DFT results

Cd3ZnS2Te2 (space group P3m1), at 1.5 GPa / HSE / lowest optical phonon at the zone centre (negative if imaginary) 24.04 cm⁻¹
NiYB2 (space group Amm2), at 2 GPa / r²SCAN / density of states within about 0.2 eV of the Fermi level 0.573 states/eV per atom / mean Fermi velocity 2.834 10⁵ m/s
ZnCa4 (space group I4/m) / HSE / energy of formation -0.05 eV per atom
IrLiSSe (space group R3m) / HSE / volume 20.9 Å³ per atom
TiNbCAs (space group P-6m2) / GGA-PBEsol / resistivity at 300 K 35.5 μΩ cm
discandium carbide (Sc2C) (space group P-3m1) / MACE-MPA-0 (machine-learned potential) (remark: doubtful: it includes the strain energy of another functional's geometry) / energy of formation -0.47 eV per atom
Pt2SSe (space group P-4m2), -3% uniaxial strain along [110] / HSE / lattice constant a 3.579 Å / lattice constant c 6.234 Å / density 10.44 g/cm³ / mean distance to the nearest neighbour 2.354 Å / shortest distance from S to its first shell of neighbours 2.334 Å / longest distance from S to its first shell of neighbours 2.334 Å
SnBe2GeAs4 (space group I-4), +1% biaxial strain in the (001) plane / WC / energy relative to the unstrained cell 1.544 meV/atom / mean in-plane stress, positive in tension 1.224 GPa
Ti2Se (space group P6_3/mmc), on the lattice of Ti2Te / HSE / lowest optical phonon at the zone centre (negative if imaginary) 89.66 cm⁻¹
CoZr2 (space group I4/mcm) / DFT-LDA / density of states within about 0.2 eV of the Fermi level 1.206 states/eV per atom
AgRh2Ru3 (space group P3m1) / MACE-MPA-0 (machine-learned potential) / elastic constant C44 81.92 GPa / Poisson's ratio (Hill average) 0.289 / longitudinal speed of sound in a polycrystal 5.741 km/s / transverse speed of sound in a polycrystal 3.125 km/s / elastic Debye temperature 425.3 K
NaGeO6I (space group P312), -3% biaxial strain in the (0001) plane / HSE / strain normal to the (0001) plane 2.069 %
HgN2 (space group C2/m) / GGA-PBEsol (remark: doubtful) / volume 25.5 Å³ per atom
NiSc2As (space group Amm2) / DFT-LDA / volume 16.6 Å³ per atom
Al3P2As (space group P63mc) / HSE06+BSE / refractive index at 589 nm with excitons 3.153
Ti3Se4Te2 (space group P3m1) / rVV10 / density of states within about 0.2 eV of the Fermi level 0.425 states/eV per atom / shear modulus (Hill average) 20.49 GPa / Young's modulus (Hill average) 51.50 GPa / elastic constant C11 92.25 GPa / elastic constant C12 24.73 GPa / elastic constant C13 15.79 GPa
Ag3CuSi2Se6 (space group P1), at 1.5 GPa / LAK / theoretical smallest direct gap 1.460 eV
ScCsS2 (space group P6_3/mmc) / DFT-LDA / bulk modulus 56 GPa
AlGa2Ta (space group I-4m2) / WC / density of states within about 0.2 eV of the Fermi level 0.159 states/eV per atom / mean Fermi velocity 3.840 10⁵ m/s
YScInN3 (space group Imm2) / GGA-PBEsol / mean electron mass 0.38 electron masses
AgNaS (space group F-43m) / r²SCAN / density 4.399 g/cm³ / mean distance to the nearest neighbour 2.713 Å / lattice constant a 6.266 Å / mean distance from the Ag site to its 4 nearest neighbours 2.713 Å
AlIn3Ga2As2P4 (space group C2) / SCAN (remark: doubtful: it includes the strain energy of another functional's geometry) / energy of formation -0.40 eV per atom
LuNbO4 (space group C2/m) / HSE12 / theoretical smallest direct gap 5.854 eV
PbZn2GeP4 (space group I-4) / HSE / volume 21.9 Å³ per atom